Simulation summary

r²SCAN+rVV10 predicts that anatase TiO2:N,F (1 N and 1 F at O sites, 8-formula-unit cell) (lowest arrangement found, stress-free, space group Cmm2) (remark: not checked against measurements) has a largest fluorine shift from the ideal position of 0.06 Å.

r²SCAN+rVV10 predicts that a C atom (bonded to 3 H and C; one of 3 alike) of intact adsorbed GaEt3 on amorphous HfO2 surface with OH at an areal density of 6.7 nm⁻² (surface coverage 0.84 nm⁻²) (remark: one small patch, and a learned potential made the glass) has a C-H bond length (min) of 1.09 Å, a maximum bond distance r_max(C–H) of 1.10 Å, an internuclear distance of the carbon-carbon bond of 1.53 Å and a height above the topmost non-hydrogen atom of the adsorbate-free surface of 1.0 Å.

HSE06 on r²SCAN geometries predicts that an O atom (bonded to 4 In; 2.65 Å from the defect) at an O vacancy holding one H (charge -1; as H on metal; the missing O was bonded to 2 In and 1 Zn; nearest metals Zn at 1.4 Å, Ga at 1.5 Å, In at 2.4 Å, Zn at 2.9 Å and Zn at 3.5 Å) in non-crystalline InGaZnO4 formed by cooling at 3 kelvin per picosecond (remark: such values missed their lab check; a learned potential made the glass; metals trap two of the electrons, and in HSE06 such forms are almost never as stable as charge +1) has a ¹⁷O quadrupolar coupling constant C_Q of -2.41 MHz.

r2SCAN gives the recoil ejection of GeH from the surface of Si0.5Ge0.5(100)-(2×1):H surface with one H bonded to each dimer atom (kick along the outward normal to the group GeH as a whole, which has 2 Ge-Ge and 1 Ge-Si bonds to the surface and whose Ge lies 1.45 Å below the highest atom, 1.22 nm² cell at 0 K) a mean length of its Ge-Ge bonds to the surface (before the kick) of 2.45 Å, a length of the Ge-Si bond anchoring it to the surface prior to recoil of 2.45 Å, a Ge-H bond length within the group (before the kick) of 1.54 Å and a pre-recoil total Bader charge of the fragment of -0.08 e.